{"compound": "Cd(OH)Cl", "space_group": "R3m", "system": "(11-20)-oriented surface, against: Si", "method": "band alignment (HSE06, as a correction to r²SCAN+rVV10)", "HSE06 electron injection barrier from silicon at the most stable face [eV]": 0.44, "hole barrier height from Si (HSE06, most stable facet) [eV]": 2.45, "HSE06 limiting injection barrier from Si [eV]": 0.44}
{"compound": "CaO", "system": "(100)-oriented surface, against: Si", "method": "band alignment (HSE06, as a correction to r²SCAN+rVV10)", "HSE06 electron injection barrier from silicon at the most stable face [eV]": 4.67, "hole barrier height from Si (HSE06, most stable facet) [eV]": -0.50, "HSE06 limiting injection barrier from Si [eV]": -0.50}
{"compound": "LiCa2Mg12Ni4AlO20", "space_group": "C2/m", "system": "(001)-oriented surface, against: Si", "method": "band alignment (HSE06, as a correction to r²SCAN+U+rVV10)", "HSE06 electron injection barrier from silicon at the most stable face [eV]": 4.44, "hole barrier height from Si (HSE06, most stable facet) [eV]": -0.56, "HSE06 limiting injection barrier from Si [eV]": -0.56}
{"compound": "Li2SnF6", "space_group": "P-31m", "system": "(10-10)-oriented surface, against: Si", "method": "band alignment (HSE06, as a correction to r²SCAN+rVV10)", "HSE06 electron injection barrier from silicon at the most stable face [eV]": 1.63, "hole barrier height from Si (HSE06, most stable facet) [eV]": 5.09, "HSE06 limiting injection barrier from Si [eV]": 1.63}
{"compound": "MgO", "space_group": "Fm-3m", "system": "(100) surface, against: Si", "method": "band alignment (HSE06, as a correction to r²SCAN+rVV10)", "HSE06 electron injection barrier from silicon at the most stable face [eV]": 4.94, "hole barrier height from Si (HSE06, most stable facet) [eV]": 0.61, "HSE06 limiting injection barrier from Si [eV]": 0.61}
{"compound": "CaSnF6", "space_group": "P-31c", "system": "(10-10)-oriented surface, against: Si", "method": "band alignment (HSE06, as a correction to r²SCAN+rVV10)", "remark": "about 0.8 eV more on a face of like energy", "HSE06 electron injection barrier from silicon at the most stable face [eV]": 0.04, "HSE06 limiting injection barrier from Si [eV]": 0.04}
{"compound": "YTiSbO6", "space_group": "P312", "system": "(2-1-12)-oriented surface, against: Si", "method": "band alignment (HSE06, as a correction to r²SCAN+rVV10)", "remark": "about 0.7 eV more on a face of like energy", "HSE06 electron injection barrier from silicon at the most stable face [eV]": 0.47, "HSE06 limiting injection barrier from Si [eV]": 0.47}
{"compound": "NaBaBi(BO3)2", "space_group": "P-1", "system": "(001)-oriented surface, against: Si", "method": "band alignment (HSE06, as a correction to r²SCAN+rVV10)", "HSE06 electron injection barrier from silicon at the most stable face [eV]": 3.88, "hole barrier height from Si (HSE06, most stable facet) [eV]": -0.24, "HSE06 limiting injection barrier from Si [eV]": -0.24}